Calculated properties

When the reaction Mo(N(CH3)2)4(g) + 3 (CH3)3CNH2(g) → Mo(s) + 3 CH3C(CH2)CH3(g) + HN(CH3)2(g) + 6 HCN(g) + 10 H2(g) is calculated with RPBE//rev-vdW-DF2 (remark: this method missed its lab check, putting depositions too far uphill), the ΔE_rxn (electronic) is 11.51 eV, the Gibbs free energy of reaction at 200 °C and 1 bar partial pressure of each gas is -1.94 eV, the Gibbs free energy of reaction at 300 °C and 1 bar partial pressure of each gas is -4.19 eV and the Gibbs free energy of reaction at 400 °C and 1 bar partial pressure of each gas is -6.46 eV.
When the reaction Ru(C6H6)(tmm)(g) + 17/6 chd(g) → Ru(s) + 23/6 C6H6(g) + 2 C2H4(g) + 11/6 H2(g) (chd: 1,3-cyclohexadiene, tmm: trimethylenemethane) is calculated with r²SCAN+rVV10//rev-vdW-DF2 (remark: this method missed its lab check, putting depositions too far uphill), the ΔE_rxn (electronic) is -1.49 eV, the Gibbs free energy of reaction at 200 °C and 1 bar partial pressure of each gas is -4.42 eV, the Gibbs free energy of reaction at 300 °C and 1 bar partial pressure of each gas is -4.93 eV and the Gibbs free energy of reaction at 400 °C and 1 bar partial pressure of each gas is -5.45 eV.
When the reaction 1/2 [RhCl3]2(g) + 3/2 HCHO(g) → Rh(s) + 3/2 CO(g) + 3 HCl(g) is calculated with rev-vdW-DF2 (remark: this method missed its lab check, putting depositions too far uphill), the ΔE_rxn (electronic) is -1.08 eV, the Gibbs free energy of reaction at 200 °C and 1 bar partial pressure of each gas is -2.84 eV, the Gibbs free energy of reaction at 300 °C and 1 bar partial pressure of each gas is -3.15 eV and the Gibbs free energy of reaction at 400 °C and 1 bar partial pressure of each gas is -3.46 eV.
When the reaction Ir(C2H4)2Cp(g) + 49/2 H2O2(g) → Ir(s) + 9 CO2(g) + 31 H2O(g) is calculated with optB88-vdW//rev-vdW-DF2 (remark: this method missed its lab check, putting depositions too far uphill), the ΔE_rxn (electronic) is -77.09 eV, the Gibbs free energy of reaction at 200 °C and 1 bar partial pressure of each gas is -86.83 eV, the Gibbs free energy of reaction at 300 °C and 1 bar partial pressure of each gas is -88.76 eV and the Gibbs free energy of reaction at 400 °C and 1 bar partial pressure of each gas is -90.64 eV.